Computed values

Task: estimate the DD-r²SCAN + one-dimensional multiphonon theory with HSE06 coupling result for the titanium-hydrogen pair (Ti_{Hf}–H_{i}) in monoclinic hafnium(IV) oxide (net spin 1 μB at charge 0 and 0 μB at charge -1, in a metastable form at charge 0) (remark: one charge is never the lowest (negative U); a lower electronic state was found; one vibration describes it poorly; the host also self-traps holes; other routes probably dominate; such values missed their lab check badly, and real capture can be far faster).
Answer: direct multiphonon-emission cross section for valence-band hole capture at 300 K, q = -1 8.5e-20 cm²

Task: estimate the DD-r²SCAN + one-dimensional multiphonon theory with HSE06 coupling result for an interstitial hydrogen atom in sphalerite zinc telluride (net spin 1 μB at charge 0 and 0 μB at charge -1) (remark: one charge is never the lowest (negative U); one vibration describes it poorly; from an extrapolated curve; other routes probably dominate; such values missed their lab check badly, and real capture can be far faster).
Answer: direct multiphonon-emission cross section for valence-band hole capture at 300 K, q = -1 7.9e-15 cm²

Task: estimate the HSE06 + one-dimensional multiphonon theory result for titanium-site technetium in antiferrodistortive strontium titanium trioxide (net spin 3 μB at charge 0 and 2 μB at charge -1) (remark: depends on the cell's size; may include a distortion of the host itself; such values missed their lab check badly, and real capture can be far faster).
Answer: direct multiphonon electron capture cross-section at 300 K, charge state 0 3.5e-16 cm², direct multiphonon electron capture cross-section at 150 K, charge state 0 1e-16 cm², direct multiphonon electron capture cross-section at 450 K, charge state 0 7e-16 cm², Cn (300 K, direct multiphonon capture, defect charge q = 0 before capture) 4e-09 cm³/s and Ea of the electron capture cross section around 300 K, defect initially in charge state 0 0.05 eV

Task: estimate the HISS + one-dimensional multiphonon theory with HSE06 coupling result for titanium-site magnesium in anatase (titanium(IV) oxide) (net spin 2 μB at charge +2 and 1 μB at charge +1) (remark: the same atoms are lower as another defect; other routes probably dominate; such values missed their lab check badly, and real capture can be far faster).
Answer: direct multiphonon electron capture cross-section at 300 K, charge state +2 8.5e-22 cm²